First-principles data

formula, space group, case, functional, result
Nb₃Ta₄, "R3̄m, No. 166", "(0001) surface plane, 6.6 Å thick film", PBEsol, density of electronic states g(E) within roughly 0.2 eV on either side of the Fermi level 1.036 states/eV per atom
ordered InTe₀.₅Se₀.₅, "R3̄m, No. 166", -, HSE06, density of electronic states g(E) within roughly 0.2 eV on either side of the Fermi level 0.447 states/eV per atom; mean carrier speed at the Fermi energy 8.377 10⁵ m/s